Simulation summary

| formula | space group | system | theory | remark | result |
|---|---|---|---|---|---|
| Al3Sc | - | (111) surface, L12 structure, unreconstructed | GGA-PBEsol | not checked against measurements | surface energy per unit area 1.43 J m-2 |
| amorphous multicomponent oxide with In, Ga and Zn cations in a mole ratio of 3:1:2 | - | O atom (bonded to 1 In and 3 Zn at 1.93 to 2.22 Å), defect-free, quenched sample 6 | r2SCAN with semicore states | such values missed their lab check; a learned potential made the glass | C_Q(¹⁷O) -2.41 MHz |
| hexagonal LuCuSn | P6$_{3}$mc | r2SCAN structure | PBEsol + Boltzmann transport with a constant mean free path | the same calculation in r2SCAN missed its lab check; the mean Hall coefficient's sign depends on the scattering that is assumed; so anisotropic that a polycrystal's value can lie far from the mean | low-field ordinary Hall constant at 295 K for a field applied along the a direction (positive if hole-like) -14.2 ×10⁻¹⁰ m³/C; ordinary weak-field Hall coefficient at 295 K with the field along the c axis (negative for electron-like carriers) -0.635 ×10⁻¹⁰ m³/C; directional mean of the ordinary Hall coefficient for ω$_{cτ}$ ≪ 1 at 295 K (R$_{H}$ < 0 for electrons) -9.66 ×10⁻¹⁰ m³/C |
| In-Ga-O in the amorphous phase (In:Ga at. ratio 1:5) | - | Ga atom (with a share of the trapped electrons; neighbours O at 1.89, 1.91 and 2.02 Å; nearest metal Ga at 2.43 Å; 3.52 Å from the defect) at interstitial H (charge -1; as a hydroxyl; nearest metals Ga at 2.5 Å, In at 2.6 Å, Ga at 2.7 Å, Ga at 3.0 Å and Ga at 3.1 Å) | LAK on r2SCAN geometries | such values missed their lab check; a learned potential made the glass; metals trap two of the electrons, and in HSE06 such forms are almost never as stable as charge +1 | NQCC C_Q for Ga-71 -34.2 MHz; quadrupolar asymmetry 0.43 |